Calculated properties

CH2CH2OH* → CH2CHOH* + H* on Mo(110) | rev-vdW-DF2 (remark: not checked against measurements) | Δ_rE for separately adsorbed species: -0.50 eV
c-C5H5(a) → c-[CCHCHCHCH](a) + H(a) on Co(0001) | rev-vdW-DF2 (remark: not checked against measurements) | Δ_rE for separately adsorbed species: 0.62 eV
the reaction SiCl* → Cl* + Si* on Si-terminated MnP-type RhSi(011) (axes b < a < c) | RPBE//rev-vdW-DF2 (remark: not checked against measurements) | Δ_rE for separately adsorbed species: -0.28 eV
a-Si3N4 with 4.3 NH2/nm² and 4.3 NH/nm², reaction N-H* + Ru(EtCp)(dmpd) → N-Ru(dmpd)* + EtCpH (Ru(EtCp)(dmpd) = (2,4-dimethylpentadienyl)(ethylcyclopentadienyl)ruthenium) at a full inhibitor layer of acetic acid (bound by AcOH + NH2* → C2H3O2* + NH3; 4.3 per nm²), less one molecule per cell,, supercell area of 1.16 nm² | optB88-vdW//r2SCAN+rVV10 (remark: not checked against measurements; its edge-sharing tetrahedra may be unusually reactive; one patch of a glass that a learned potential made; the slab has a lower form) | ΔE, separated reactants → separated products: 1.50 eV
ligand dissociation step Ta(cyclo[CCHCHCHCH])(ad) → cyclo[CCHCHCHCH](ad) + Ta(ad) on the Si-terminated (10-12) facet of TaSi2 | optB88-vdW//rev-vdW-DF2 (remark: this method puts whole depositions too far uphill) | Δ_rE for separately adsorbed species: 1.98 eV
AlH(CH3)2Br* -> AlH(CH3)2* + Br* on γ-TiAl(110) with Al termination | RPBE//rev-vdW-DF2 (remark: this method puts whole depositions too far uphill; a bond is so stretched that an adsorbate may be little more than its pieces) | Δ_rE for separately adsorbed species: -0.05 eV
the reaction Al(CH3CH(CH2)CH3)3Br* + TiBr3* → Al(CH3CH(CH2)CH3)2Br* + Ti(CH3CH(CH2)CH3)Br3* on Al-terminated Al3Ti(110) | RPBE//rev-vdW-DF2 (remark: this method puts whole depositions too far uphill; the program warned about an electronic state) | Δ_rE for separately adsorbed species: 0.02 eV
decomposition of adsorbed CH3C(C)CH2 to adsorbed CH2CC and CH3 over the Mo/N-terminated (001) surface of β-Mo2N | optB88-vdW//rev-vdW-DF2 (remark: not checked against measurements; the program warned about an electronic state) | Δ_rE for separately adsorbed species: 0.01 eV
reaction Ta(NH)* → Ta* + NH* on N-terminated ε-TaN(10-11) | rev-vdW-DF2 (remark: this method puts whole depositions too far uphill) | Δ_rE for separately adsorbed species: 0.52 eV
a-HfO2 (6.7 OH/nm²), reaction O-H* + Hf(MeCp)2Me2 → O-Hf(MeCp)Me2* + MeCpH (Hf(MeCp)2Me2 = dimethylbis(methylcyclopentadienyl)hafnium) at a full inhibitor layer of butanethiol (bound by BuSH + OH* → C4H9S* + H2O; 3.3 per nm²), supercell area of 1.19 nm² | r2SCAN+rVV10 (remark: not checked against measurements; a surface atom is drawn up, over an unknown barrier; one patch of a glass that a learned potential made) | energy of the adsorbed products relative to the separated reactants: 1.72 eV
SiFN(CH3)2* dissociation to N(CH3)2* and SiF* on the silicon-terminated hexagonal MoSi2(10-11) surface | RPBE//rev-vdW-DF2 (remark: not checked against measurements) | Δ_rE for separately adsorbed species: -0.06 eV
O transfer from adsorbed cyclo[CH(O)CH2CH2CHCHCH2CH2CH] to the Rh(211) surface to form adsorbed cod, cod: 1,5-cyclooctadiene | RPBE//rev-vdW-DF2 (remark: not checked against measurements) | Δ_rE for separately adsorbed species: -0.93 eV
otherwise H-covered GaN(0001), reaction C2H5* + H* → C2H6(g) (recombinative desorption) at two neighbouring top atoms (Ga-C2H5 and Ga-H), H on three top atoms in four, 1.05 nm² cell | r2SCAN+rVV10 (remark: not checked against measurements) | energy change of reaction, final state = separated products: 2.20 eV | surface reaction energy excluding product desorption: 1.96 eV | energy required to desorb the gaseous product: 0.24 eV
reaction Hacac* → acac* + H* on Al/Sc-terminated Al3Sc(111), Hacac: acetylacetone (enol), acac: acetylacetonate | r2SCAN+rVV10//rev-vdW-DF2 (remark: not checked against measurements) | Δ_rE for separately adsorbed species: -1.23 eV
clean Ru(0001), reaction Ru(acac)2(CO)2 → Ru(acac)(CO)2* + acac* (Ru(acac)2(CO)2 = bis(acetylacetonato)dicarbonylruthenium) at a full inhibitor layer of (dimethylamino)trimethylsilane (bound by SiMe3(NMe2) → SiC5H14N* + ½ H2; 1.9 per nm²), supercell area of 1.57 nm² | optB88-vdW//r2SCAN+rVV10 (remark: not checked against measurements; the inhibitors move aside, over an unknown barrier) | energy of the adsorbed products relative to the separated reactants: -0.40 eV
the reaction TiF4* + Si* → TiF3* + SiF* on Si-terminated C49-TiSi2(021) (axes a < c < b) | RPBE//rev-vdW-DF2 (remark: this method puts whole depositions too far uphill; the surface itself rearranges) | Δ_rE for separately adsorbed species: -0.46 eV
the reaction SiHBr3* → SiBr3* + H* on Si-terminated Mo3Si(110) | optB88-vdW//rev-vdW-DF2 (remark: not checked against measurements) | Δ_rE for separately adsorbed species: -1.09 eV
elementary step cyclo[CCCHCHCHCH]* → cyclo[CCCCHCHCH]* + H* on the Ir(111) surface | rev-vdW-DF2 (remark: not checked against measurements) | Δ_rE for separately adsorbed species: 0.63 eV
SiOCH, modeled as methylated amorphous SiO2 with 2.8 Si-CH3 and 1.4 OH per nm², reaction C-H* + RuO4 → C-(RuO4·H)* at a full inhibitor layer of 1,3-dimethylimidazol-2-ylidene (bound by IMe + H* → C5H9N2*; 0.7 per nm²), supercell area of 1.45 nm² | HSE06-D3(BJ)//r2SCAN+rVV10 (remark: not checked against measurements; one patch of a glass that a learned potential made; the slab may have a lower form) | energy of the adsorbed products relative to the separated reactants: -1.73 eV
surface decomposition of CCN* to C2* + N* on the Al termination of Al3Ta(110) | RPBE//rev-vdW-DF2 (remark: not checked against measurements) | Δ_rE for separately adsorbed species: 0.57 eV
a-Al2O3 (7.2 OH/nm²), reaction Hf(NEtMe)4 → HfC12H32N4(H)* (in which the surface's O-H bond parts, with what it took from the surface in brackets; Hf(NEtMe)4 = tetrakis(ethylmethylamido)hafnium), supercell area of 2.22 nm² | HSE06-D3(BJ)//r2SCAN+rVV10 (remark: not checked against measurements; one patch of a glass that a learned potential made; the slab has a lower form) | energy of the adsorbed products relative to the separated reactants: -2.50 eV
dimer-reconstructed Si(100)-(2×1) surface with each dimer atom capped by one H, etch step (*Si)2SiCl2 → the surface without it + SiCl2(g) (SiCl2 leaving; once the site has reacted with 1 HCl), cell area 1.18 nm² | RPBE//r2SCAN+rVV10 (remark: not checked against measurements) | reaction energy excluding product desorption: 2.11 eV
(110) surface of tungsten carrying 0.9 F per nm² on the terrace, etch step *WO2 + *F → WO2F(g) (the W is an adatom, and takes F from the terrace), cell area 1.13 nm² | RPBE//r2SCAN+rVV10 (remark: not checked against measurements) | reaction energy excluding product desorption: -0.20 eV
clean Cu(111), reaction AlMe2(OiPr) → C5H12AlO* + H* (by C-H scission; AlMe2(OiPr) = isopropoxodimethylaluminium), supercell area of 0.88 nm² | RPBE//r2SCAN+rVV10 (remark: not checked against measurements) | energy of the adsorbed products relative to the separated reactants: 0.74 eV
splitting of adsorbed CCHCHCHCHC into adsorbed CCHCHCHCC and one hydrogen adatom on the silicon-terminated (210) face of TiSi (axis lengths b < c < a) | optB88-vdW//rev-vdW-DF2 (remark: not checked against measurements) | Δ_rE for separately adsorbed species: 0.51 eV
reaction Co(tmeda)Cl2* + H* → Co(tmeda)Cl* + HCl* on Si-terminated CoSi2(111), tmeda: tetramethylethylenediamine | rev-vdW-DF2 (remark: this method puts whole depositions too far uphill) | Δ_rE for separately adsorbed species: 0.11 eV
SiH3OC(CH3)(CHC(CH3)(O))(a) → acac(a) + SiH3(a) on NiSi (111) with Ni/Si termination, acac: acetylacetonate | r2SCAN+rVV10//rev-vdW-DF2 (remark: not checked against measurements; a lower, chelated state may have been missed) | Δ_rE for separately adsorbed species: -1.00 eV
surface reaction Pt(CH3)3_ads → Pt(CH3)2_ads + CH3_ads over Pt(111) | rev-vdW-DF2 (remark: this method puts whole depositions too far uphill) | Δ_rE for separately adsorbed species: -0.18 eV
reaction CHCHCCH* → C2H2* + CHC* on Si-terminated IrSi(011) (axes b < a < c) | r2SCAN+rVV10//rev-vdW-DF2 (remark: not checked against measurements) | Δ_rE for separately adsorbed species: 0.67 eV
dissociation of adsorbed TiI3 into adsorbed TiI2 and I on the N/Ti-terminated TiN(100) surface | RPBE//rev-vdW-DF2 (remark: this method puts whole depositions too far uphill) | Δ_rE for separately adsorbed species: 0.29 eV